crystal, symmetry, system, functional, result
HfNi₄Ga, "Cmmm, No. 65", -, PBEsol, frequency of the lowest Γ-point optical mode (negative values denote imaginary frequencies) 49.48 cm^-1; EPC constant λ 0.301; electron MFP at 300 K 6.600 nm
Cd5S3Te2, I-4m2, "-2.25% uniaxial strain along [001], other dimensions held", HSE06, frequency of the lowest Γ-point optical mode (negative values denote imaginary frequencies) 28.96 cm^-1